Computed values

clean Cu(111), H2O adsorbed on a full inhibitor layer of pivalic acid (bound by tBuCOOH → C5H9O2* + ½ H2; 3.4 per nm²), 1.48 nm² cell
functional: transition-state theory on optB88-vdW//r2SCAN+rVV10
remark: r2SCAN+rVV10 missed its lab check on layers' densities and losses
Arrhenius E_des for intact molecular desorption at 250 °C: 0.93 eV
base-10 logarithm of the rate constant for desorption of the intact molecule in s⁻¹ at 150 °C: 5.6
base-10 logarithm of the rate constant for desorption of the intact molecule in s⁻¹ at 250 °C: 7.7
base-10 logarithm of the rate constant for desorption of the intact molecule in s⁻¹ at 350 °C: 9.2
base-10 logarithm of the rate constant for desorption of the intact molecule in s⁻¹ at 450 °C: 10.2

amorphous Si3N4 with 4.3 NH2 and 4.3 NH per 100 Å² of surface, RuO4 adsorbed on a full inhibitor layer of HCOOH (bound by HCOOH + NH2* → CHO2* + NH3; 4.3 per nm²), less one molecule per cell,, 1.16 nm² cell
functional: transition-state theory on r2SCAN+rVV10
remark: not checked against measurements; one patch of a glass that a learned potential made; the slab has a lower form; with estimated vibrations
Arrhenius E_des for intact molecular desorption at 250 °C: 0.55 eV
log10 of the attempt frequency for molecular desorption in s⁻¹ at 250 °C: 15.4
base-10 logarithm of the rate constant for desorption of the intact molecule in s⁻¹ at 150 °C: 8.8
base-10 logarithm of the rate constant for desorption of the intact molecule in s⁻¹ at 250 °C: 10.1
base-10 logarithm of the rate constant for desorption of the intact molecule in s⁻¹ at 350 °C: 10.9

OH-terminated amorphous SiO2 (4.1 OH nm⁻²), WCl5 adsorbed on a full inhibitor layer of acetic acid (bound by AcOH + OH* → C2H3O2* + H2O; 3.4 per nm²), less one molecule per cell,, 1.45 nm² cell
functional: transition-state theory on r2SCAN+rVV10
remark: not checked against measurements; one patch of a glass that a learned potential made; the slab has a lower form; with estimated vibrations
Arrhenius E_des for intact molecular desorption at 400 °C: 1.28 eV
log10 of the attempt frequency for molecular desorption in s⁻¹ at 400 °C: 17.9
base-10 logarithm of the rate constant for desorption of the intact molecule in s⁻¹ at 250 °C: 5.5
base-10 logarithm of the rate constant for desorption of the intact molecule in s⁻¹ at 400 °C: 8.3
base-10 logarithm of the rate constant for desorption of the intact molecule in s⁻¹ at 550 °C: 10.0

OH-terminated amorphous HfO2 (6.7 OH nm⁻²), (cyclopentadienyl)tris(dimethylamido)hafnium adsorbed on a full inhibitor layer of ethanethiol (bound by EtSH + OH* → C2H5S* + H2O; 3.3 per nm²), 1.19 nm² cell
functional: transition-state theory on ωB97M-V//r2SCAN+rVV10
remark: not checked against measurements; one patch of a glass that a learned potential made; with estimated vibrations
Arrhenius E_des for intact molecular desorption at 250 °C: 0.93 eV
base-10 logarithm of the rate constant for desorption of the intact molecule in s⁻¹ at 150 °C: 8.0
base-10 logarithm of the rate constant for desorption of the intact molecule in s⁻¹ at 250 °C: 10.2
base-10 logarithm of the rate constant for desorption of the intact molecule in s⁻¹ at 350 °C: 11.6